Computed values

We ran r2SCAN+rVV10 on the (100) surface of Cd2SeTe in Pmn21 (4.5 Å film) and found that its ionization energy is 5.82 eV.
We ran HISS on a Sb atom occupying a S lattice site (Sb$_{S}$) (site 1 of 2) in a sheet of ZrS$_2$Br$_2$ (8.33% Sb-doped) (remark: doubtful) and found that its ionization energy is 6.32 eV.
When the (100) face of ordered In$_{0.8}$Al$_{0.2}$N in I$\bar{4}$m2 (thickness t = 5.1 Å) is calculated with PBEsol (remark: doubtful: the cells may differ in a second way, such as a distortion that only some of them made, so their differences needn't come from the stated change), the ionization energy is 5.12 eV.
When a sheet of SnTeS4 in P2/m (2 layers) is calculated with r2SCAN+D3(BJ)-ATM, the ionization energy is 6.13 eV.